Computed values

* amorphous ternary oxide containing indium and zinc in a mole ratio of 1 to 3, Zn atom (bonded to 4 O; 3.20 Å from the defect) at interstitial H (charge -1; as H on metal; nearest metals In at 1.8 Å, Zn at 2.5 Å, Zn at 2.6 Å, Zn at 2.7 Å and Zn at 3.2 Å): r²SCAN (remark: such values missed their lab check; a learned potential made the glass; usually not the lowest form at this charge) quadrupole coupling C_Q of ⁶⁷Zn 19.2 MHz, field-gradient asymmetry η 0.16
* amorphous ternary oxide containing indium and zinc in a mole ratio of 1 to 2, Zn atom (bonded to 4 O at 1.91 to 2.04 Å), defect-free, quenched sample 7: LAK on r2SCAN geometries (remark: such values missed their lab check; a learned potential made the glass) quadrupole coupling C_Q of ⁶⁷Zn -21.5 MHz
* amorphous In-Ga-Zn oxide (In:Ga:Zn = 5:1:6), Zn atom (bonded to 5 O; 3.96 Å from the defect) at an O vacancy (charge +2; the missing O was bonded to 2 In and 2 Zn; nearest metals In at 2.2 Å, Zn at 2.5 Å, Zn at 2.5 Å, Zn at 2.9 Å and Zn at 3.2 Å): r²SCAN (remark: such values missed their lab check; a learned potential made the glass; includes a lasting rearrangement of the glass) quadrupole coupling C_Q of ⁶⁷Zn -8.4 MHz, field-gradient asymmetry η 0.17
* amorphous ternary oxide containing gallium and zinc in a mole ratio of 1 to 5, Zn atom (bonded to 3 O and 1 H; to 5 O without the defect; 1.68 Å from the defect) at an O vacancy holding two H (charge 0; as two H on metals; the missing O was bonded to 2 Ga and 1 Zn; nearest metals Ga at 1.8 Å, Zn at 2.0 Å, Ga at 2.8 Å, Zn at 3.2 Å and Zn at 3.3 Å): r²SCAN (remark: such values missed their lab check; a learned potential made the glass; includes a lasting rearrangement of the glass; the sign means little, as η is near 1) quadrupole coupling C_Q of ⁶⁷Zn -13.7 MHz, field-gradient asymmetry η 0.99
* amorphous Ga-Zn oxide (Ga:Zn = 1:1), Zn atom (bonded to 3 O and 1 H; to 4 O without the defect; 1.78 Å from the defect) at an O vacancy holding one H (charge +1; as H on metal; the missing O was bonded to 2 Ga and 1 Zn; nearest metals Zn at 1.9 Å, Ga at 2.0 Å, Ga at 3.1 Å, Zn at 3.3 Å and Zn at 3.5 Å): HSE06 on r2SCAN geometries (remark: such values missed their lab check; a learned potential made the glass) quadrupole coupling C_Q of ⁶⁷Zn 17.1 MHz
* amorphous In-Ga-Zn oxide (In:Ga:Zn = 1:4:1), Zn atom (bonded to 4 O; 2.67 Å from the defect) at interstitial H (charge -1; as a hydroxyl; nearest metals Zn at 2.4 Å, Ga at 2.5 Å, In at 2.6 Å, Zn at 2.7 Å and Zn at 2.7 Å): HSE06 on r2SCAN geometries (remark: such values missed their lab check; a learned potential made the glass; it may ionize in a larger cell; metals trap two of the electrons, and in HSE06 such forms are almost never as stable as charge +1) quadrupole coupling C_Q of ⁶⁷Zn 31.5 MHz
* melt-quenched amorphous InGaZnO4 (quench rate 270 K/ps), Zn atom (bonded to 3 O; to 5 O without the defect; 2.27 Å from the defect) at an O vacancy with one H 4.0 Å away (charge +1; as H on metal; the missing O was bonded to 1 In and 2 Zn; the metals nearest to the vacant site are Zn at 1.8 Å, In at 2.2 Å, Zn at 2.3 Å, In at 2.8 Å and Ga at 3.1 Å): LAK on r2SCAN geometries (remark: such values missed their lab check; a learned potential made the glass; includes a lasting rearrangement of the glass) quadrupole coupling C_Q of ⁶⁷Zn 49.0 MHz
* amorphous InGaZnO_x (In/Ga/Zn molar ratio 1/3/6), Zn atom (neighbours O at 1.89, 2.00 and 2.02 Å; H at 1.65 Å; nearest metal Zn at 2.90 Å; 1.65 Å from the defect) at an O vacancy holding one H (charge +1; as H on metal; the missing O was bonded to 1 In, 1 Ga and 2 Zn; nearest metals Zn at 1.9 Å, Zn at 2.0 Å, Ga at 2.4 Å, In at 2.4 Å and Zn at 2.9 Å): HSE06 on r2SCAN geometries (remark: such values missed their lab check; a learned potential made the glass) quadrupole coupling C_Q of ⁶⁷Zn 18.4 MHz, field-gradient asymmetry η 0.75
* amorphous InGaZnO_x (In/Ga/Zn molar ratio 3/1/2), Zn atom (bonded to 5 O; 3.79 Å from the defect) at an O vacancy holding one H (charge +1; as H on metal; the missing O was bonded to 3 In and 1 Ga; nearest metals Ga at 1.9 Å, In at 2.2 Å, In at 2.3 Å, In at 2.7 Å and Zn at 3.0 Å): r²SCAN (remark: such values missed their lab check; a learned potential made the glass; the sign means little, as η is near 1) quadrupole coupling C_Q of ⁶⁷Zn -14.8 MHz, field-gradient asymmetry η 0.90
* amorphous ternary oxide containing indium and zinc in a mole ratio of 1 to 5, Zn atom (bonded to 4 O at 1.92 to 2.07 Å), defect-free, quenched sample 4: r2SCAN with semicore states (remark: such values missed their lab check; a learned potential made the glass) quadrupole coupling C_Q of ⁶⁷Zn 15.7 MHz
* amorphous ternary oxide containing gallium and zinc in a mole ratio of 5 to 1, Zn atom (bonded to 4 O; to 5 O without the defect; 3.73 Å from the defect) at interstitial H (charge +1; as a hydroxyl; nearest metals Ga at 2.5 Å, Ga at 2.5 Å, Ga at 2.8 Å, Zn at 3.1 Å and Zn at 3.3 Å): r²SCAN (remark: such values missed their lab check; a learned potential made the glass) quadrupole coupling C_Q of ⁶⁷Zn 22.0 MHz, field-gradient asymmetry η 0.68
* amorphous ternary oxide containing indium and zinc in a mole ratio of 2 to 1, Zn atom (bonded to 4 O; 3.01 Å from the defect) at interstitial H (charge -1; as H on metal; nearest metals In at 1.8 Å, Zn at 2.2 Å, Zn at 2.5 Å, In at 2.7 Å and In at 3.0 Å): HSE06 on r2SCAN geometries (remark: such values missed their lab check; a learned potential made the glass; usually not the lowest form at this charge; includes a lasting rearrangement of the glass) quadrupole coupling C_Q of ⁶⁷Zn 24.0 MHz
* amorphous ternary oxide containing gallium and zinc in a mole ratio of 1 to 2, Zn atom (bonded to 3 O and 1 H; to 4 O without the defect; 1.67 Å from the defect) at interstitial H (charge -1; as H on metal; nearest metals Zn at 1.6 Å, Zn at 1.7 Å, Ga at 2.7 Å, Zn at 3.0 Å and Ga at 3.5 Å): LAK on r2SCAN geometries (remark: such values missed their lab check; a learned potential made the glass; usually not the lowest form at this charge; includes a lasting rearrangement of the glass) quadrupole coupling C_Q of ⁶⁷Zn 17.2 MHz
* amorphous ternary oxide containing gallium and zinc in a mole ratio of 2 to 1, Zn atom (bonded to 4 O; to 5 O without the defect; 2.11 Å from the defect) at an O vacancy (charge +2; the missing O was bonded to 2 Ga and 1 Zn; nearest metals Ga at 2.1 Å, Zn at 2.1 Å, Ga at 2.5 Å, Zn at 2.8 Å and Ga at 3.1 Å): HSE06 on r2SCAN geometries (remark: such values missed their lab check; a learned potential made the glass; includes a lasting rearrangement of the glass; the sign means little, as η is near 1) quadrupole coupling C_Q of ⁶⁷Zn 20.2 MHz
* amorphous InGaZnO_x (In/Ga/Zn molar ratio 2/1/3), Zn atom (with a share of the trapped electrons; neighbours O at 1.93, 2.00 and 2.01 Å; nearest metal In at 2.52 Å; 1.86 Å from the defect) at an O vacancy (charge 0; the missing O was bonded to 3 In and 1 Zn; nearest metals In at 1.7 Å, Zn at 1.9 Å, In at 2.5 Å, In at 2.6 Å and In at 3.2 Å): r²SCAN (remark: such values missed their lab check; a learned potential made the glass; includes a lasting rearrangement of the glass) quadrupole coupling C_Q of ⁶⁷Zn 14.7 MHz, field-gradient asymmetry η 0.16
* amorphous In-Ga-Zn oxide (In:Ga:Zn = 3:1:1), Zn atom (bonded to 4 O; 3.27 Å from the defect) at interstitial H (charge -1; as a hydroxyl; nearest metals Ga at 2.4 Å, Ga at 2.4 Å, In at 3.0 Å, In at 3.0 Å and Zn at 3.3 Å): r²SCAN (remark: such values missed their lab check; a learned potential made the glass; metals trap two of the electrons, and in HSE06 such forms are almost never as stable as charge +1; includes a lasting rearrangement of the glass) quadrupole coupling C_Q of ⁶⁷Zn -7.9 MHz, field-gradient asymmetry η 0.63
* amorphous In-Ga-Zn oxide (In:Ga:Zn = 1:2:1), Zn atom (bonded to 4 O; 3.24 Å from the defect) at an O vacancy holding one H (charge -1; as H on metal; the missing O was bonded to 1 In, 1 Ga and 1 Zn; nearest metals Ga at 1.6 Å, Zn at 1.7 Å, In at 2.5 Å, Zn at 3.2 Å and Ga at 3.2 Å): LAK on r2SCAN geometries (remark: such values missed their lab check; a learned potential made the glass; metals trap two of the electrons, and in HSE06 such forms are almost never as stable as charge +1) quadrupole coupling C_Q of ⁶⁷Zn 27.1 MHz
* amorphous ternary oxide containing indium and zinc in a mole ratio of 1 to 1, Zn atom (bonded to 4 O; 3.69 Å from the defect) at interstitial H (charge -1; as H on metal; nearest metals Zn at 1.7 Å, Zn at 1.8 Å, Zn at 2.8 Å, Zn at 3.1 Å and In at 3.5 Å): HSE06 on r2SCAN geometries (remark: such values missed their lab check; a learned potential made the glass; usually not the lowest form at this charge) quadrupole coupling C_Q of ⁶⁷Zn 22.0 MHz